Computed values

Compound	Case	Method	Distance between the Al-Ni neighbours that the load stretches most (at 0% strain) [Å]	Maximum void radius under 0% tensile strain, atomic radii not subtracted [Å]
Zr substituting for Al at the Σ5 (210)[001] symmetric tilt grain boundary in CsCl-type NiAl	88-site bicrystal (narrowest width 5.7 Å, GBs 14 Å apart) with one Zr per 0.37 nm² of GB, stretched normal to the GB plane at 0 K with the lateral cell vectors frozen, strain defined with respect to the clean GB cell's length	r²SCAN	2.84	2.0